First-principles data

Within DFT (PBE), the (001) surface of Ba2NiSn3 (Pmmn) (no spin) is found to have a workfunction of 1.93 eV.
A (0001) slab of rhombohedral BaCu4As2 (R-3m) was studied in r2SCAN meta-GGA, where its workfunction equals 4.02 eV.
A (211) slab of cubic CaSn3 (Pm-3m) was studied in r2SCAN+rVV10, where its workfunction equals 3.70 eV.
A (110) slab of cubic CaScRh2 (Fm-3m) was studied in DFT (PBE), where its workfunction equals 3.39 eV.
Within DFT (PBE), the (130) surface of Cs4LiSiO4 (I-4) is found to have a workfunction of 1.50 eV.
Within r2SCAN+rVV10, a (100) slab of cubic scandium monotelluride (ScTe) (Fm-3m) is found to have a workfunction of 3.52 eV.
Within r2SCAN+rVV10, a (001) slab of tetragonal Na2Y8Au9 (I4/mmm) is found to have a workfunction of 2.66 eV.
A (0001) slab of trigonal Er3Pt2 (P-3m1) was studied in r2SCAN meta-GGA, where its workfunction equals 2.51 eV.
The (10-11) surface of WB4 (P63/mmc) was studied in r2SCAN meta-GGA, where its workfunction equals 5.11 eV.
Within r2SCAN+rVV10, a (10-14) slab of simple cubic polonium is found to have a workfunction of 4.35 eV.
Within r2SCAN+rVV10, a (100) slab of cubic NaLiPtGa (F-43m) is found to have a workfunction of 2.91 eV.
Within DFT (PBE), a (001) slab of tetragonal LaAl2Ge2 (I4/mmm) is found to have a workfunction of 2.56 eV.
The (001) surface of AgBaN (I4/mmm) was studied in r2SCAN+rVV10, where its workfunction equals 2.76 eV.
Within DFT (PBE), a (001) slab of tetragonal CsTc2P2 (I4/mmm) is found to have a workfunction of 1.24 eV.
The (210) surface of OsAl (Pm-3m) was studied in DFT (PBE), where its workfunction equals 4.52 eV.
Within r2SCAN meta-GGA, the (110) surface of Y2ON (P4/mmm) is found to have a workfunction of 2.31 eV.